Computed values

Ba2LuWO6 (Fm-3m)
functional: r²SCAN
E$_{f}$: -3.14 eV per atom